Calculated properties

Al3CuSb2Se2 in #115 was studied in r²SCAN, where its theoretical least direct gap equals 0.82 eV.